Calculated properties

The etch step (*Ge)SiH2Cl + H2O(g) → *GeH + SiH2Cl(OH)(g) (H2O breaking the last Si-Ge back bond) on (111) surface of germanium with every outermost atom terminated by a single hydrogen atom (periodic slab with a lateral area of 1.25 nm²) was studied in r2SCAN+rVV10, where its Si-O distance at the transition state (a bond that the reaction forms) equals 1.80 Å, its Ge-H distance at the transition state (a bond that the reaction forms) equals 2.27 Å, its oxygen–hydrogen separation in the transition state for the bond that breaks equals 1.01 Å and its silicon–germanium separation in the transition state for the bond that breaks equals 2.99 Å.
Within r2SCAN+rVV10, the reaction O-SiH3* + iPrOH → O-SiH2(OiPr)* + H2 (co-reactant's ligand exchange; following O-H* + SiH3(NiPr2) → O-SiH3* + HNiPr2; the grafted Si is bonded to one O of the surface) on SiO2(101) (α-cristobalite, 4.9 single silanols/nm²) (periodic cell with a 1.63 nm² cross section) is found to have a highest occupied orbital energy E_HOMO of the reacted slab (vacuum level at zero, any gaseous product desorbed) of -7.34 eV, a slab LUMO energy relative to vacuum after the reaction step (any gaseous product removed) of -1.18 eV and a net change over the step in the simulation cell's out-of-plane dipole (positive outwards, initial surface to final surface, any gas-phase product removed) of 0.25 e Å.
An O atom (bonded to 3 In and 1 Ga; 3.39 Å from the defect) at interstitial H (charge +1; as a hydroxyl; nearest metals Ga at 2.3 Å, Ga at 2.6 Å, In at 2.7 Å, Zn at 3.2 Å and In at 3.2 Å) in a-In–Ga–Zn–O with cation ratio In:Ga:Zn = 4:1:1 was studied in r2SCAN (remark: such values missed their lab check; a learned potential made the glass), where its ¹⁷O quadrupole coupling constant (C_Q) equals -2.12 MHz and its EFG tensor asymmetry equals 0.45.
The reaction Si(SiH3)4(g) + H* → Si(SiH3)3* + SiH4(g) (exchange with a surface group; the two bonds swap partners) at a surface Si atom on H-terminated Si(001)-(2×1) (periodic cell with a 2.36 nm² cross section) was studied in r2SCAN+rVV10 (remark: its k-points omit Γ, so the gap may be too wide), where its slab LUMO energy relative to vacuum after the reaction step (any gaseous product removed) equals -3.41 eV.
Within optB88-vdW//rev-vdW-DF2, IrO2 on Ir(100) (remark: the same calculation in rev-vdW-DF2 missed its lab check) is found to have a ΔE_ads (negative for stable adsorption) of -4.91 eV and a formation energy E_f with respect to solid iridium and gaseous H2O and H2 of 1.11 eV.
Mn₁ on 3% biaxially strained (tensile) monolayer MoS2 was studied in transition-state theory on HSE06//r2SCAN+rVV10 with r2SCAN+rVV10's prefactor (remark: the same calculation in r2SCAN+rVV10 missed its lab check on barriers; the program warned about an electronic state; may depend on the cell and k-mesh; assumes that the spin changes freely along the path; functionals disagree on its spin), where its adatom hop rate per path along the easy diffusion direction at 25 °C equals 8.2e+08 s⁻¹, its adatom hop rate per path along the easy diffusion direction at 100 °C equals 4.2e+09 s⁻¹, its adatom hop rate per path along the easy diffusion direction at 250 °C equals 2.7e+10 s⁻¹ and its adatom hop rate per path along the easy diffusion direction at 400 °C equals 7.8e+10 s⁻¹.
Ir migration by the vacancy mechanism in TiSi2 [Fddd] (on Ti's site, paired with a vacancy of Ti, axes a < b < c) was studied in r2SCAN (remark: not checked against measurements; an upper bound; activation energies built on it missed their lab check), where its energy barrier for migration parallel to [1-10] equals 4.04 eV, its upper bound on the 3D migration barrier equals 4.40 eV and its highest saddle-point energy for solute jumps, relative to the most stable solute–vacancy pair equals 3.95 eV.
Within RPBE ΔSCF on r2SCAN+rVV10 geometries, an O atom (in CO; bonded to C) of reacted Mo(CO)6 (split into C5MoO5 (on Cu) and CO (on Cu)) on bare Cu(100) (coverage 0.99 per nm²) (remark: its lab check passed, but had no case like this; other products may be lower) is found to have a binding energy of the O 1s photoemission line (zero at the Fermi level, calibrated using one measured line) of 530.77 eV.
Within RPBE on r2SCAN+rVV10 geometries, one Pb atom on free-standing monolayer 1H-MoSe2 with one Mo vacancy (remark: the same calculation in r2SCAN+rVV10 missed its lab check) is found to have an adsorption energy at the most stable site, relative to the isolated atom (positive = bound) of 2.60 eV, an energy of the transition state for crossing the sheet, with the free atom as zero of -1.46 eV, a relative energy of the deepest site (zero: adatom on pristine sheet) of -2.05 eV and a transition-state energy for passing through the sheet, relative to an adatom on the pristine sheet of -0.91 eV.
An O atom (neighbours Ga at 1.91 Å (which has 4 O), Ga at 2.06 Å (5 O), In at 2.24 Å (6 O), In at 2.30 Å (5 O); 2.44 Å from the defect) at an O vacancy (charge 0; the missing O was bonded to 2 In and 1 Ga; nearest metals In at 1.9 Å, In at 2.1 Å, Ga at 2.1 Å, In at 3.4 Å and In at 3.5 Å) in amorphous In-Ga-O with In:Ga = 3:1 was studied in LAK with a full core hole on r2SCAN geometries (remark: such values missed their lab check; a learned potential made the glass; it may ionize in a larger cell), where its E_onset(with defect) − E_onset(without defect) for the same atom's O K-edge absorption equals -0.46 eV and its O K-edge absorption centroid shift relative to the same atom without the defect equals -0.17 eV.
Within HSE06 on r2SCAN geometries, a Ga atom (neighbours O at 1.82, 1.83 and 1.92 Å; nearest metal Zn at 2.85 Å; 1.75 Å from the defect) with the most spin in its sphere at an O vacancy holding one H (charge 0; as H on metal; the missing O was bonded to 1 In, 1 Ga and 1 Zn; nearest metals In at 1.5 Å, Ga at 1.8 Å, Zn at 2.2 Å, Zn at 3.4 Å and Zn at 3.5 Å) in amorphous InGaZnO4 of low density (5.24 g/cm³) (remark: not checked against measurements; a learned potential made the glass; this method's Ga and In couplings were 30 to 70% too small in two measured radicals; the isotropic part lacks core polarization; this form is never the stable one in HSE06) is found to have a Fermi contact term of the ⁶⁹Ga nucleus of 1392 MHz, a smallest-magnitude principal component of the ⁶⁹Ga HFC tensor of 1337 MHz, an intermediate-magnitude principal component of the gallium-69 hyperfine interaction of 1341 MHz and a principal ⁶⁹Ga hyperfine coupling constant of largest magnitude of 1499 MHz.
An O atom (bonded to 3 Ga; 3.98 Å from the defect) at interstitial H (charge -1; as a hydroxyl; nearest metals Ga at 2.5 Å, Ga at 2.5 Å, Ga at 2.6 Å, Ga at 2.6 Å and Ga at 3.0 Å) in amorphous In-Ga-O with In:Ga = 1:5 was studied in r2SCAN (remark: not checked against measurements; a learned potential made the glass; metals trap two of the electrons, and in HSE06 such forms are almost never as stable as charge +1; without the cell's charged background, about 0.2 eV higher per unit of positive charge; with the core hole its sign may differ), where its O 1s binding energy shift without final-state effects, relative to the O average in the defect-free film equals -0.89 eV and its O 1s binding energy shift without final-state effects, relative to the same atom in the absence of the defect equals -0.14 eV.
antipolar Pbca HfO2 co-doped with 6.25% Sc on the cation sublattice and 3.12% H on the anion sublattice (unstressed, disorder represented by a single Hf30Sc2O62H2 quasirandom cell) was studied in PBEsol (remark: not checked against measurements), where its computed E_gap (counting any defect levels) equals 4.15 eV.
the 180° (110) wall between ferroelectric domains of Pca21 orthorhombic Hf0.5Zr0.5O2 (with the tetragonal pattern kept and the polar layers in register, cations ordered in planes that alternate along c) was studied in r2SCAN+rVV10 (remark: not checked against measurements; the cell's two walls differ), where its barrier for the whole wall to move one step with oxygen crossing the cation plane equals 610.1 mJ/m².
Within r2SCAN with semicore states, an O atom (bonded to 3 In and 1 Zn at 2.05 to 2.30 Å) in amorphous In-Zn-O with In:Zn = 5:1 (non-defective cell, melt-quench realization 7) (remark: such values missed their lab check; a learned potential made the glass) is found to have a ¹⁷O quadrupole coupling constant (C_Q) of -3.73 MHz.
Within optB88-vdW on rev-vdW-DF2 geometries, an ordered monolayer of the sulfonic acid C18H38O3S (R-SO3H → RSO3* + H*, R = octadecyl, H* on a surface anion) on clean hexagonal La2O3(0001) slab (remark: this kind of calculation missed its lab check; at one density or more, includes a rearrangement of the surface) is found to have a grafting density giving the lowest per-molecule energy (of 2.99, 3.74 and 4.99) of 2.99 molecules/nm².
An O atom (neighbours Ga at 1.86 Å (which has 4 O), Ga at 1.94 Å (3 O), Zn at 1.94 Å (4 O); 3.08 Å from the defect) at an O vacancy (charge 0; the missing O was bonded to 1 Ga and 2 Zn; nearest metals Ga at 1.4 Å, Zn at 1.6 Å, Zn at 2.2 Å, Ga at 3.1 Å and Ga at 3.5 Å) in amorphous Ga-Zn-O with Ga:Zn = 1:1 was studied in r2SCAN with a full core hole (remark: such values missed their lab check; a learned potential made the glass), where its E_onset(with defect) − E_onset(without defect) for the same atom's O K-edge absorption equals -0.78 eV and its O K-edge absorption centroid shift relative to the same atom without the defect equals -0.09 eV.
Within rev-vdW-DF2, the band of the O-H stretch of hydrogen-bonded OH bonded to two Hf (the 2nd highest in wavenumber of 3 such; one mode per cell) at the reacting site after the step O-H* + TaCl5 → O-TaCl4* + HCl on hydroxylated monoclinic HfO2(-111) slab carrying 2.3 bridging and 2.3 terminal OH groups per square nanometer (lateral cell size 1.3 nm²) (remark: not checked against measurements; the product may have lower forms) is found to have an IR intensity per cell with the field normal to the surface of 13 km/mol.
Within ωB97X-D3(BJ), gaseous Hf(CH3S)Cl3 is found to have a total dipole moment of 2.12 D.
The reaction OH(surface) + 1/2 Br2(g) → Br(surface) + 1/2 O2(g) + 1/2 H2(g) on slab of GaN(0001) passivated with OH on ¾ of its uppermost Ga atoms and H2O on the remaining ¼, after one-for-one replacement of OH by Br to a coverage of 8.6 Br/nm² (lateral cell area of 1.05 nm²) was studied in r2SCAN+rVV10 (remark: not checked against measurements; a rebuilt layer, which a real surface needn't reach; the polar slab has an unscreened field; the starting surface has a lower form), where its mean energy of reaction for building up this coverage from zero equals 1.62 eV.
Within LAK ΔSCF on r2SCAN geometries, an Al atom (bonded to 1 F at 1.71 Å and 3 O at 1.75 to 1.79 Å; bonded to the added F; 3.5 Å into the amorphous Al2O3 from the electrode's outer plane) at interstitial F (2.0 Å into the amorphous Al2O3 from the electrode's outer plane) in a stack of TaN(001)/amorphous Al2O3/TaN(001) with an excess of 4.8 O atoms nm⁻² (remark: atoms' shifts narrowly missed their lab check; one small model of the interface; the stack has a lower, rebuilt form; the frozen core made Al's shifts 12% off in test molecules) is found to have a ΔBE (Al 2p, same atom, with defect minus without) of 0.52 eV.
Within binary-encounter-Bethe (BEB) theory on G0W0 levels//ωB97X-D3(BJ), gaseous AlH(OH)2 (name: hydridodihydroxoaluminium) (remark: this method missed its lab check) is found to have a maximum total electron ionization cross section σ_max of 7.04 Å².
Within LC-ωPBE, a Ge dangling bond (backed by three Ge) near the interface of GeO2 on Ge(001) (1.5 Å into the Ge from interface 2, total charge 0, reaction: Ge• + HF → Ge-F + H) (remark: one path at one site in one model; not checked against measurements) is found to have a reaction energy referenced to isolated reactants, with the products fully separated of 1.10 eV.
Within rev-vdW-DF2, the reaction CH3Cl* → CH3* + Cl* on Al-terminated D023-ZrAl3(110) is found to have a breaking C-Cl bond distance at the TS of 2.31 Å, a magnitude of the imaginary frequency at the transition state in the rigid-slab approximation of 303 cm-1, a q_ads(TS), net Bader charge of -0.62 e and a ZPE(TS) − ZPE(reactant state) of -0.10 eV.
Within HSE06 on r2SCAN geometries, bromine-doped CdTe (F-43m) with a dopant concentration of 9.0×10²⁰ atoms/cm³ (6.25% of the tellurium replaced) (ordered doping with neutral centers, lattice parameters constrained to undoped r2SCAN+rVV10 values, excluding spin-orbit coupling) (remark: not checked against measurements) is found to have an E_V(doped) − E_V(undoped) with the host cores aligned of -0.116 eV, a spectral weight P_Km(k) of the valence band edge state of 93 %, a Br contribution to the valence band maximum of 0.9 %, a shift of the conduction band minimum on doping, referenced to the host atomic cores of -0.241 eV, a spectral weight P_Km(k) of the conduction band edge state of 96 % and a bromine character of the conduction band edge of 2.1 %.
Within RPBE//rev-vdW-DF2, the reaction HCl* → Cl* + H* on Al/Rh-terminated RhAl(110) precovered with 6.9 Cl per nm² (1.01 nm² cell) (remark: any barrier to entering the layer is left out) is found to have a transition-state energy relative to the gas-phase reactant of 0.57 eV.
Within r2SCAN, Zn interstitial in a-HfO2 (charge +2, Fermi level at the gap centre, ⟨lowest-energy site⟩ averaged over the simulation cells) (remark: not checked against measurements; a learned potential made the glass; the glass settled further in some cells) is found to have a dissolution energy relative to bulk Zn of -0.27 eV and a solution energy relative to a free zinc atom of -1.74 eV.
The reaction Ca-O + NH3 → Ca-NH2 + H-O of one molecule with one Ca-O bond in CaMgSi2O6 with an amorphous structure (single typical site, bond length 2.41 Å, first shell of target Ca: 7 O, of leaving O: 1 Si and 3 Ca, angles to the bond at O: 98°, 101°, 161°) was studied in PBE0-D3(BJ) on r2SCAN+rVV10 geometries (remark: the same calculation in r2SCAN+rVV10 missed its lab check on reaction energies; a learned potential made the glass; other bonds change too; the search is unsure in glasses with a metal; the attacked bond doesn't fully break; includes a lasting rearrangement of the glass), where its energy of reaction from the separated gas molecule and glass, negative when energetically favored equals 1.40 eV.
Within PBEsol on r2SCAN geometries, Pd diffusion via vacancies in TaB2 [P6/mmm] (occupying the Ta lattice site, associated with a missing Ta atom) (remark: not checked against measurements; activation energies built on it missed their lab check) is found to have a migration energy in the (001) plane of 5.29 eV, an upper bound on the 3D migration barrier of 8.09 eV and a highest saddle-point energy for solute jumps, relative to the most stable solute–vacancy pair of 0.60 eV.
The reaction La-O + H2S → La-SH + H-O of one molecule with one La-O bond in amorphous La2Si2O7 (at one 2.64 Å bond picked for a low transition state and for a low product, with the attacked La bonded to 9 O, and the leaving O to 3 La at angles of 95° and 138° to the bond, at the transition state) was studied in r2SCAN+rVV10 (remark: a learned potential made the glass; other bonds change too; the attacked bond doesn't fully break), where its Bader charge on La at the site of attack equals 2.22 e, its Bader charge of the leaving oxygen equals -1.30 e, its net Bader charge on the reacting molecule's S equals -0.13 e and its net Bader charge on the transferring H equals 0.01 e.
The band of the symmetric Mo-O stretch of O bonded to Mo and two Sn (one mode per cell) at the reacting site after the step MoO2Cl2 → MoO2Cl* + Cl* on bare rutile SnO2(110) (1.3 nm² cell) was studied in r2SCAN+rVV10 (remark: such values missed their lab check in r2SCAN+rVV10; the product may have lower forms), where its vibrational frequency in the harmonic approximation equals 617 cm-1.
An O atom (bonded to 1 Ga and 2 Zn; 2.98 Å from the defect) at an O vacancy (charge 0; the missing O was bonded to 1 Ga and 3 Zn; nearest metals Zn at 1.4 Å, Zn at 1.8 Å, Zn at 1.9 Å, Ga at 3.0 Å and Zn at 3.4 Å) in amorphous Ga-Zn-O with Ga:Zn = 1:5 was studied in r2SCAN (remark: such values missed their lab check; a learned potential made the glass; includes a lasting rearrangement of the glass), where its ¹⁷O quadrupole coupling constant (C_Q) equals -4.63 MHz and its EFG tensor asymmetry equals 0.45.